Within vdW-DF2, a neutral Ba vacancy in Ba2Zr6O13 in C2/m (42-atom cell, from the pure elements) (remark: doubtful: it includes the strain energy of another functional's geometry) is found to have a ΔEf of 2.00 eV.